Calculated properties

orthorhombic ordered Cd$_{0.6}$Hg$_{0.4}$Se$_{0.2}$Te$_{0.8}$ (Imm2, no. 44), (100) slab, slab thickness = 4.6 Å
functional: HSE
surface energy: 0.1 J/m2